First-principles data

| Crystal | System | Method | Remark | Energy of the final state with respect to the neutral site plus free H₂S [eV] |
|---|---|---|---|---|
| oxygen vacancy (V_O) close to the interface between amorphous SiO₂ and amorphous InGaZnO₄ (model 2) | 5.4 Å into the amorphous SiO2 from interface 1, total charge 0, reaction: Si-Si + H2S → Si-SH + H-Si | r2SCAN meta-GGA | one path at one site in one model; an end point may not be fully relaxed; not checked against measurements | 0.49 |